compound  space group  method  remark  energy of formation [eV per atom]
BeHg2Zn2Te5  R3m  r²SCAN+D3(BJ)-ATM  doubtful: it includes the strain energy of another functional's geometry  -0.32
orthorhombic ordered In0.75Ga0.25P  Pmm2  r²SCAN+D4  -  -0.39
orthorhombic AlMnSi  Pnma  SCAN  doubtful: it includes the strain energy of another functional's geometry  -0.32
ScTi2N3  Immm  r2SCAN meta-GGA  -  -2.02